InGaAlP3 (P3m1), +2% biaxial strain in the (10-10) plane by DFT-PBE → atomic volume 23.4 A^3/atom
Bi4 Eu1 Mg4 Yb1 (C2/m) by SevenNet-0 (machine-learned potential) → atomic volume 31.5 A^3/atom